DFT results

According to r2SCAN, PtNiFeMo (I-4m2) has a unscreened plasma energy of free electrons of 3.90 eV, a least unscreened plasma energy over polarisations of 3.39 eV, a sunlight absorbed by an opaque piece of 37 %, a daylight through a 10 nm film of 14 %, a width of hyperbolic range of 0.00 eV and a mean interband ε2 from 800 to 2500 nm of 50.

According to r2SCAN, Co4SmB (P6/mmm) has a unscreened plasma energy of free electrons of 3.14 eV, a least unscreened plasma energy over polarisations of 2.69 eV, a lowest plasmon of 15.27 eV, a plasmonic quality −ε1/ε2 at 633 nm of 0.20, a sunlight absorbed by an opaque piece of 39 % and a daylight through a 10 nm film of 21 %.

According to r2SCAN, BiZr3 (P21/m) has a unscreened plasma energy of free electrons of 2.70 eV, a least unscreened plasma energy over polarisations of 2.03 eV, a lowest plasmon of 16.67 eV, a sunlight absorbed by an opaque piece of 45 %, a daylight through a 10 nm film of 24 % and a width of hyperbolic range of 0.00 eV.

According to r2SCAN, ZnAu6Ni (P4/mmm) has a unscreened plasma energy of free electrons of 6.40 eV, a least unscreened plasma energy over polarisations of 6.11 eV, a plasmonic quality −ε1/ε2 at 633 nm of 1.0, a sunlight absorbed by an opaque piece of 28 %, a daylight through a 10 nm film of 35 % and a width of hyperbolic range of 0.00 eV.

According to r2SCAN, Al5Ga (Cmmm) has a unscreened plasma energy of free electrons of 11.47 eV, a least unscreened plasma energy over polarisations of 10.99 eV, a lowest plasmon of 15.41 eV, a plasmonic quality −ε1/ε2 at 633 nm of 1.7, a sunlight absorbed by an opaque piece of 10 % and a daylight through a 10 nm film of 6 %.

According to r2SCAN, FeMoSb (F-43m) has a unscreened plasma energy of free electrons of 2.55 eV, a lowest plasmon of 19.95 eV, a sunlight absorbed by an opaque piece of 47 %, a daylight through a 10 nm film of 19 % and a mean interband ε2 from 800 to 2500 nm of 15.

At the r2SCAN level, Nb6NiRu (I4/mmm) shows a unscreened plasma energy of free electrons of 4.35 eV, a least unscreened plasma energy over polarisations of 3.43 eV, a lowest plasmon of 11.74 eV, a plasmonic quality −ε1/ε2 at 633 nm of 0.30, a sunlight absorbed by an opaque piece of 31 % and a daylight through a 10 nm film of 14 %.

At the r2SCAN level, PtRh (R-3m) shows a unscreened plasma energy of free electrons of 7.94 eV, a least unscreened plasma energy over polarisations of 7.01 eV, a plasmonic quality −ε1/ε2 at 633 nm of 1.1, a sunlight absorbed by an opaque piece of 17 %, a daylight through a 10 nm film of 13 % and a width of hyperbolic range of 0.00 eV.

At the r2SCAN level, Al5Ca (P6/mmm) shows a unscreened plasma energy of free electrons of 6.71 eV, a least unscreened plasma energy over polarisations of 6.23 eV, a lowest plasmon of 13.70 eV, a plasmonic quality −ε1/ε2 at 633 nm of 0.61, a sunlight absorbed by an opaque piece of 24 % and a daylight through a 10 nm film of 14 %.

According to r2SCAN, TaW2Mo3 (P4/mmm) has a unscreened plasma energy of free electrons of 6.97 eV, a least unscreened plasma energy over polarisations of 6.75 eV, a plasmonic quality −ε1/ε2 at 633 nm of 0.09, a sunlight absorbed by an opaque piece of 37 %, a daylight through a 10 nm film of 19 % and a mean interband ε2 from 800 to 2500 nm of 29.

According to r2SCAN, Al4CuCo3 (P4/mmm) has a unscreened plasma energy of free electrons of 3.96 eV, a plasmonic quality −ε1/ε2 at 633 nm of 0.15, a sunlight absorbed by an opaque piece of 44 %, a daylight through a 10 nm film of 34 % and a mean interband ε2 from 800 to 2500 nm of 34.

At the r2SCAN level, Sn4CuY2 (Amm2) shows a unscreened plasma energy of free electrons of 3.65 eV, a least unscreened plasma energy over polarisations of 2.39 eV, a lowest plasmon of 13.54 eV, a sunlight absorbed by an opaque piece of 41 %, a daylight through a 10 nm film of 20 % and a width of hyperbolic range of 0.00 eV.

At the r2SCAN level, Ni6YAs4 (P-6m2) shows a unscreened plasma energy of free electrons of 3.38 eV, a least unscreened plasma energy over polarisations of 2.98 eV, a lowest plasmon of 19.33 eV, a sunlight absorbed by an opaque piece of 46 %, a daylight through a 10 nm film of 31 % and a width of hyperbolic range of 0.00 eV.

According to r2SCAN, Cu3Y3Si (C2/m) has a unscreened plasma energy of free electrons of 2.73 eV, a least unscreened plasma energy over polarisations of 1.89 eV, a lowest plasmon of 13.66 eV, a plasmonic quality −ε1/ε2 at 633 nm of 0.32, a sunlight absorbed by an opaque piece of 43 % and a daylight through a 10 nm film of 37 %.

According to r2SCAN, TaTiMg2N4 (P2/m) has a unscreened plasma energy of free electrons of 4.17 eV, a least unscreened plasma energy over polarisations of 2.90 eV, a lowest plasmon of 1.58 eV, a width of clear window above plasmon of 0.69 eV, a sunlight absorbed by an opaque piece of 61 % and a daylight through a 10 nm film of 79 %.

At the r2SCAN level, GaAg5Sc6 (Cmmm) shows a unscreened plasma energy of free electrons of 3.67 eV, a least unscreened plasma energy over polarisations of 3.54 eV, a lowest plasmon of 11.43 eV, a plasmonic quality −ε1/ε2 at 633 nm of 0.15, a sunlight absorbed by an opaque piece of 45 % and a daylight through a 10 nm film of 45 %.